compound, case, theory, remark, nuclear quadrupole coupling constant C_Q of ¹⁷O [MHz]
amorphous In-Zn oxide (In:Zn = 2:1), "O atom (bonded to 2 In and 2 Zn; 3.39 Å from the defect) at two interstitial H from a split H2 (charge 0; as one H on metal and a hydroxyl; the metals nearest to either H are Zn at 1.6 Å, Zn at 2.4 Å, In at 2.5 Å, Zn at 2.6 Å and In at 2.7 Å)", LAK on r²SCAN geometries, such values missed their lab check; a learned potential made the glass, -1.79
Ga-Zn-O in the amorphous phase (Ga:Zn at. ratio 5:1), "O atom (bonded to 3 Ga; 3.76 Å from the defect) at interstitial H (charge +1; as a hydroxyl; nearest metals Ga at 2.4 Å, Ga at 2.4 Å, Ga at 2.8 Å, Zn at 2.9 Å and Ga at 3.0 Å)", LAK on r²SCAN geometries, such values missed their lab check; a learned potential made the glass, 4.94